crystal & space group & case & theory & EA [eV] \\
\hline
SnZrBr$_{6}$ (11$\bar{2}$0) surface & R$\bar{3}$, No. 148 & 17.1 Å thick film & rMS-RPBEl & 4.71 \\
Ca2SnTe3 & Immm & (100) surface, 8.9 Å film & r²SCAN & 2.92 \\